{"formula": "BiFeO3 (bismuth ferrite)", "sg": "No. 99", "xc": "PBEsol+DMFT at 600 K with no U on the anions", "photon energy at which an insulator's absorption reaches 5 per μm by DMFT [eV]": 2.6, "absorption coefficient at 633 nm by DMFT [per μm]": 0.9, "reflectance at 633 nm by DMFT [%]": 21, "gap of the paramagnet in DMFT's optics [eV]": 0.7, "solar absorptance of a 200 nm film by DMFT [%]": 23}
{"formula": "BCr3O6", "sg": "No. 62", "xc": "r²SCAN+DMFT at 600 K with no U on the anions", "photon energy at which an insulator's absorption reaches 5 per μm by DMFT [eV]": 2.2, "solar absorptance of an insulator's 200 nm film by DMFT [%]": 30, "absorption coefficient at 633 nm by DMFT [per μm]": 2.7, "reflectance at 633 nm by DMFT [%]": 19, "gap of the paramagnet in DMFT's optics [eV]": 1.9}
{"formula": "iron oxide Fe9O10", "sg": "No. 2", "xc": "PBEsol+DMFT at 600 K with no U on the anions", "remark": "with a gap that is probably too wide", "photon energy at which an insulator's absorption reaches 5 per μm by DMFT [eV]": 3.5, "absorption coefficient at 633 nm by DMFT [per μm]": 0.0, "reflectance at 633 nm by DMFT [%]": 12, "gap of the paramagnet in DMFT's optics [eV]": 2.0, "solar absorptance of an insulator's 200 nm film by DMFT [%]": 5}
{"formula": "niobium vanadium oxide Nb2V4O9", "sg": "No. 2", "xc": "r²SCAN+DMFT at 600 K with no U on the anions", "photon energy at which an insulator's absorption reaches 5 per μm by DMFT [eV]": 1.3, "solar absorptance of an insulator's 200 nm film by DMFT [%]": 76, "absorption coefficient at 633 nm by DMFT [per μm]": 12.4, "reflectance at 633 nm by DMFT [%]": 22}